Simulation summary

We ran r²SCAN on K7Cu3O8 in P-1, no. 2 and found that its electron effective mass me* along the c direction is 2.1 m₀.
We ran r²SCAN+rVV10 on Tl2PdI2Br2 in Pmm2, no. 25 and found that its me* along b is 0.44 m₀, its electron effective mass me* along the c direction is 0.44 m₀ and its electron effective mass along the a axis is 3.1 m₀.